[DFT (PBEsol)] AgCoZr4 (P4/mmm, No. 123), (110) slab, film thickness 9.0 Å: work function = 3.75 eV
[r2SCAN+rVV10+SOC] InZnF6 (R-3, No. 148), (11-20) slab, film thickness 10.5 Å: work function = 10.27 eV